Computed values

crystal	space group	system	measured	functional	result
Ta9W	R-3m	-	-	r2SCAN meta-GGA	volume 17.8 Å³ per atom
RbK3O	Cmcm, #63	spin-orbit: if heavy	-	phonons alone in r2SCAN, at 300 K	phonon-limited resistivity at 300 K in r2SCAN, with any correction for spin-orbit coupling 56.27 μΩ cm; mean free path of electrons at 300 K in r2SCAN, with any correction for spin-orbit coupling 13.5 nm
LaCr7O12	Im-3, #204	-	-	r2SCAN meta-GGA	shear modulus 54 GPa; Young's modulus 151 GPa
NiAs-type magnesium selenide	-	-	MgSe (zincblende, F-43m): band gap = 4.0 eV	r2SCAN meta-GGA	calculated band gap 3.13 eV
Li2PbNiO4	P4_122, #91	-	-	r2SCAN+U	largest atomic moment 1.67 μB; magnetisation 0.00 T; lead of parallel spins over the best other order -15 meV per magnetic atom
Be6Si5O12	I-43m	-	-	r2SCAN meta-GGA	density 2.83 g/cm³; energy above competing phases 50 meV/atom; cohesive energy 6.19 eV/atom
Cu2PdO3	Cccm, #66	temperature: 300	-	r2SCAN+U	share of the heat-carrying phonons' scattering that is by four-phonon collisions at 300 K by the Boltzmann equation in r2SCAN+U 8.2 %; free path beyond which half of the heat is carried at 300 K by the Boltzmann equation in r2SCAN+U 138.4 nm; rise in the lattice thermal conductivity in r2SCAN+U at 300 K with one isotope of each element 4.8 %
NaWN2	R-3m, #166	-	-	r2SCAN meta-GGA	ratio of the second-greatest to the greatest of the three principal plasma energies 1; share of sunlight that a flat surface absorbs 57 %; transmittance of daylight through a film 10 nm thick 58 %; plasmonic quality −ε1/ε2 at 633 nm 0.00; reflectance at 633 nm 26 %; contrast of the reflectance between polarisations at 633 nm 5 points
carbon dioxide	Pa-3, #205	-	density = 1.53 g/cm³ (solid, solid)	rev-vdW-DF2	density 1.66 g/cm³; energy above competing phases -1089 meV/atom
B4As3P	P-43m	-	-	r2SCAN meta-GGA	shear modulus 145 GPa; Young's modulus 328 GPa
Zr3Al3C5	P6_3/mmc, #194	-	density = 5.02 g/cm³ (ceramic)	r2SCAN+rVV10	density 5.15 g/cm³; energy above competing phases -3 meV/atom; cohesive energy 6.86 eV/atom; states at Fermi level 0.08 per eV per atom
Ga2Ge2O7	P2/m, #10	-	-	r2SCAN meta-GGA	formation energy -1.93 eV per atom
CaW6O12	R-3, #148	-	-	r2SCAN meta-GGA	bulk modulus 114 GPa
LaAlN2	C2/c, #15	-	-	HSE06 hybrid DFT	formation energy -1.42 eV per atom
GeClF	P2_13, #198	-	-	r2SCAN with the gap of HSE06, with independent particles	film's extinction coefficient k at 193 nm 1.17; film's refractive index n at 193 nm 2.14
LiNiF3	R-3c, #167	-	-	r2SCAN meta-GGA	net magnetic moment 0.00 μB per atom
CaLaCu2O4	I4/mmm	-	-	r2SCAN meta-GGA	formation energy -2.19 eV per atom
HfGeTe	P4/nmm, #129	-	-	r2SCAN+D4	depth of a free layer's highest filled level below the vacuum's 4.68 eV; step in the vacuum level across a free layer 0.00 eV; calculated excess of a free layer's band gap over the crystal's 0.00 eV; net moment of a free layer 0 μB per nm²; exfoliation energy 19.5 meV/Å²
CaTi2O5	Cmcm, #63	-	-	r2SCAN meta-GGA	static dielectric constant 38.4
TiGe3O8	Cmmm, #65	-	-	r2SCAN meta-GGA	density 5.68 g/cm³; energy above competing phases 30 meV/atom; cohesive energy 5.42 eV/atom
CaCu3V4O12	R-3, #148	-	-	r2SCAN+U	net magnetic moment 0.05 μB per atom
Ga11O15N	P1, #1	-	-	r2SCAN meta-GGA	lattice thermal conductivity along a at 300 K by the Boltzmann equation in r2SCAN 13.88 W/(m K); lattice thermal conductivity along b at 300 K by the Boltzmann equation in r2SCAN 12.77 W/(m K); lattice thermal conductivity along c at 300 K by the Boltzmann equation in r2SCAN 12.26 W/(m K); free path beyond which half of the heat is carried at 300 K by the Boltzmann equation in r2SCAN 170.4 nm; mean lattice thermal conductivity with one isotope of each element at 300 K by the Boltzmann equation in r2SCAN 13.02 W/(m K); share of the heat-carrying phonons' scattering that is by four-phonon collisions at 300 K by the Boltzmann equation in r2SCAN 4.0 %
NbPtGa	F-43m, #216	-	-	HSE06 hybrid DFT	volume 18.1 Å³ per atom
TiVC2	Pmmn	-	-	r2SCAN meta-GGA	bulk modulus 292 GPa